DFT results

compound & space group & case & functional & remark & result \\
\hline
gaseous HfHCl3 & - & name: trichlorohydridohafnium & ωB97X-D3(BJ) & - & net atomic charge of hafnium in the Hirshfeld scheme 0.66 e; net atomic charge of hydrogen in the Hirshfeld scheme -0.16 e; Hirshfeld partial charge on each chlorine atom -0.17 e \\
gas-phase dissociative electron attachment e⁻ + TeMe → Te⁻ + CH3 & - & - & B2GP-PLYP-D3(BJ)//ωB97X-D3(BJ) & not checked against measurements & thermodynamic threshold (T = 0 K) 0.35 eV \\
low-density amorphous InGaZnO4 (4.75 g/cm³) & - & Zn atom (bonded to 4 O at 1.90 to 2.12 Å), sample 8, generated by quenching, no defect introduced & LAK on r2SCAN geometries & such values missed their lab check; a learned potential made the glass & ⁶⁷Zn quadrupolar coupling constant C_Q 18.9 MHz \\
P substituting for one Nb atom at a depth of 0.7 Å in Si-terminated NbSi2(10-12) & - & phosphorus relaxes away from the ideal site & RPBE on rescaled rev-vdW-DF2 geometries & the same calculation in rev-vdW-DF2 missed its lab check on pure metals & E_subst for P replacing Nb, with μ(P) = E(PH3, gas) − (3/2)E(H2, gas) and μ(Nb) = E(solid Nb) per atom 1.87 eV \\
argon–molybdenum neutral-atom pair in isolation & - & lowest electronic state found, head-on collision, vs. center-of-mass energy & scalar-relativistic MP2 & not checked against measurements & r_min(E = 1000 eV) 0.557 angstrom; r_min(E = 3000 eV) 0.381 angstrom \\
dissociative ionization of gas-phase AlH2Br by electron impact to give AlHBr⁺ + H + 2e⁻ & - & - & PBE0-D3(BJ)//ωB97X-D3(BJ) & not checked against measurements & thermodynamic threshold (T = 0 K) 10.73 eV \\
Pca2_1 Hf0.5Zr0.5O2 (101) slab in vacuum (8 cation layers) & - & polar axis: c, ordering: alternate Hf and Zr planes, adsorbate loading per face: 2 H2O per 37 Å² & r2SCAN+rVV10 & not checked against measurements; it may have no barrier to the lower form; only metastable & mean d(M–O_3c) at the P⁻ surface 2.09 angstrom; mean Bader charge on O atoms coordinated to 3 cations on the negatively poled surface -1.31 e; mean bond length ⟨d⟩ between OH and its 1 cation neighbour on the face with negative bound charge 2.00 angstrom; avg. Bader partial charge of OH (bound to 1 cation, negative polar surface) -0.65 e; mean bond distance to the cations for 2-coordinate OH on the negatively polarised face 2.18 angstrom; average QTAIM charge of OH with 2 cation neighbors at the surface with negative polarization charge -0.69 e \\
the gas-phase dissociative electron attachment e⁻ + YI3 → YI2⁻ + I & - & - & PBE0-D3(BJ)//ωB97X-D3(BJ) & not checked against measurements & thermodynamic threshold (T = 0 K) 2.30 eV \\
Mo(110)-(2×1) with 0.5 ML of O in threefold hollow sites & - & C atom (bonded to 3 H and C) of intact adsorbed EtI, areal coverage of 0.89 per square nanometer & PBEsol ΔSCF on r2SCAN+rVV10 geometries & not checked against measurements & core-level C 1s binding-energy shift (relative to C bonded to 3 H and C in gaseous EtI, after adding the adsorbate-free surface's work function) -0.98 eV \\
sapphire (Al2O3) & - & Ge dopant on an Al site neighboring an Al-site vacancy, charge -2, atom: O with 2 Al at 1.80 Å and 1 Ge at 1.85 Å, 1.9 Å from the defect & r2SCAN ΔSCF & such values missed their lab check & ΔBE(O 1s) vs. defect-free bulk -1.03 eV; initial-state contribution to the O 1s core-level shift relative to the perfect crystal -0.94 eV; final-state contribution to the O 1s core-level shift relative to the perfect crystal -0.09 eV \\
AlHCl2* → AlCl2* + H* on Ni(111) & - & - & harmonic transition-state theory on RPBE//rev-vdW-DF2 & the saddle is mainly another motion than the bond's breaking & decadic logarithm of the forward rate coefficient in s⁻¹ at 200 °C 11.5; decadic logarithm of the forward rate coefficient in s⁻¹ at 300 °C 11.7; decadic logarithm of the forward rate coefficient in s⁻¹ at 400 °C 11.9; common logarithm of the rate constant of the back reaction in s⁻¹ per site, at 300 °C and unit coverages 3.1; base-10 logarithm of the reactive sticking coefficient at 300 °C -0.1 \\
monoclinic HfO2 & - & C dopant on an O site, at the O site with 3 Hf neighbors (average distance 2.08 Å), spin moment 1 μB in the +3 charge state and 0 μB in the +2 charge state & r²SCAN & it has rearranged away from the named sites; one charge is never the lowest (negative U); the spin is unsure & generalized coordinate change ΔQ, charge states +3/+2 2.32 amu^½ Å; largest atom displacement on changing charge state, +3/+2 0.15 angstrom \\
Y-doped zinc-blende Al0.75Sc0.25N (16.7% of cations replaced) & - & fully relaxed, single Al28Sc12Y8N48 SQS & r2SCAN+rVV10 & the same calculation in HSE06 missed its lab check & calculated energy band gap (counting any defect levels) 2.93 eV \\
gaseous Zr(N(CH3)2)3Cp & - & - & PBE0-D3(BJ) & - & distance from the Zr centre to the nearest N ligand atom 2.053 angstrom; length of the longest bond between the Zr center and a ligand N atom 2.066 angstrom; distance from the Zr centre to the nearest C ligand atom 2.528 angstrom; length of the longest bond between the Zr center and a ligand C atom 2.577 angstrom; intrinsic atomic orbital charge of the central Zr atom 1.36 e; Bader atomic charge at the Zr centre 2.33 e \\
zinc-blende BP & #216 & Si dopant on a B site & HSE06 & a further charge may be stable; this method missed its lab check & highest stable charge state 1 e; lowest value of q among the stable charge states 0.00 e \\
vacancy-compensated Be-doped wurtzite GaN (Be on 12.5% of cation sites, vacancies on 4.17% of N sites) & - & cell relaxed to zero stress, single Ga42Be6N46 SQS, all units switched together via the layered hexagonal phase & r2SCAN+rVV10 & this method missed its lab check; real films switch at far lower fields & forward intrinsic coercive field (maximum-slope estimate from the switching path) 42.5 MV/cm; homogeneous-switching coercive field from the path's steepest slope, backward 39.6 MV/cm \\
A-type La2O3 & - & Al dopant on a La site, charge -1, spin 1/2, about Cs symmetry, nucleus: La with 7 O at 2.37 to 2.83 Å, 3.9 Å from the atom with the most spin & HSE06 & the cell is far too small for this state & net spin within the atom's Voronoi cell 0.053 electrons; p-orbital spin population in the atom's PAW sphere 0.002 electrons; d-orbital spin population in the atom's PAW sphere 0.021 electrons; f-electron spin density integrated over the atomic PAW sphere 0.007 electrons \\
O vacancy with added N near the amorphous Al2O3/amorphous InGa3Zn2O8 interface & - & 0.8 Å from interface 2 on the amorphous InGa3Zn2O8 side & HSE06 & one site in one model; a lower structure may be missing; not checked against measurements & N binding energy with EF at the conduction band edge of a-InGa3Zn2O8 (free-atom reference, positive = bound) 3.80 eV \\
the reaction cyclo[CCHCHCHCHCH]* + O* → cyclo[CCCHCHCHCH]* + OH* on Ru(0001) & - & - & harmonic transition-state theory on optB88-vdW//rev-vdW-DF2 & the same calculation in rev-vdW-DF2 missed its lab check on barriers & log10 of the forward rate constant in s⁻¹ at 200 °C, per site at unit coverages -5.3; log10 of the forward rate constant in s⁻¹ at 300 °C, per site at unit coverages -2.0; log10 of the forward rate constant in s⁻¹ at 400 °C, per site at unit coverages 0.2; common logarithm of the rate constant of the back reaction in s⁻¹ per site, at 300 °C and unit coverages 5.4 \\
In-Ga-O in the amorphous phase (In:Ga at. ratio 3:1) & - & Ga atom (neighbours O at 1.82, 1.82 and 1.84 Å; H at 1.61 Å; nearest metal Ga at 2.85 Å; 1.61 Å from the defect) at an O vacancy holding one H (charge +1; as H on metal; the missing O was bonded to 1 In and 2 Ga; nearest metals Ga at 1.8 Å, Ga at 2.2 Å, In at 2.3 Å, In at 3.2 Å and Ga at 3.2 Å) & r²SCAN & such values missed their lab check; a learned potential made the glass & ⁷¹Ga quadrupolar coupling constant C_Q 12.0 MHz; quadrupole asymmetry parameter η 0.49 \\
EtSH adsorbed on GaN(0001), with OH on three in four of the top Ga atoms and H2O on the rest & - & coverage 0.95 × 10¹⁴ cm⁻², molecular state & r2SCAN+rVV10 & the slab has an unscreened polarization field; the surface is metastable, as it has a lower form & adsorbate net charge from Bader analysis 0.03 e; change in vacuum level on adsorption 0.05 eV \\
β-Si3N4(0001) with 6.0 × 10¹⁴ NH2/cm² and 6.0 × 10¹⁴ NH/cm² & - & etch step (*N)2(*NH)SiCl + HF(g) → (*N)2(*NH)SiF + HCl(g) (HF replacing Cl), 1.50 nm² supercell & HSE06-D3(BJ)//r2SCAN+rVV10 & - & lowest unoccupied orbital energy ε_LUMO of the slab relative to E_vac (post-step, any volatile product removed) -0.74 eV \\
hydroxylated monoclinic ZrO2(-111) surface bearing 4.5 bridging OH/nm², after 3.0 OH/nm² were substituted by Br & - & reaction OH(surface) + 1/2 Br2(g) → Br(surface) + 1/2 O2(g) + 1/2 H2(g), surface unit cell of 1.33 nm² & RPBE//r2SCAN+rVV10 & not checked against measurements & cumulative average reaction energy up to this coverage, starting from zero 1.48 eV \\
wurtzite ZnO & P63mc & vacancy of O next to interstitial H, net spin 0 μB at charge +3 and 1 μB at charge +2, in a metastable form at charge +2 & r²SCAN & one charge is never the lowest (negative U); the pair isn't bound at some charges; such values missed their lab check & E_rel (q = +3, from the q = +2 geometry) 1.06 eV; dimensionless Huang–Rhys coupling constant S for the defect relaxing in charge state +3 from its charge +2 geometry 66; 1D effective phonon energy ħΩ, charge +3, +3/+2 CCD 13 meV; 1D effective phonon energy ħΩ, charge +2, +3/+2 CCD 12 meV \\